formula	system	method	remark	Ga 1s binding energy shift in the initial-state approximation, relative to the Ga mean in the pristine film [eV]	initial-state gallium 1s core-electron binding energy minus that of the same atom without the defect [eV]
amorphous InGaZnO₄ quenched at 3 K/ps	Ga atom (neighbours O at 1.91, 1.92, 2.01 and 2.03 Å; H at 1.61 Å; nearest metal Ga at 2.93 Å; 1.61 Å from the defect) at an O vacancy holding two H (charge +2; as one H on metal and a hydroxyl; the missing O was bonded to 3 Ga; nearest metals Ga at 1.6 Å, Ga at 2.1 Å, Ga at 2.7 Å, Ga at 2.9 Å and In at 3.4 Å)	DFT (r2SCAN)	not checked against measurements; a learned potential made the glass; includes a lasting rearrangement of the glass; without the cell's charged background, about 0.2 eV higher per unit of positive charge; with the core hole its sign may differ	0.26	-0.07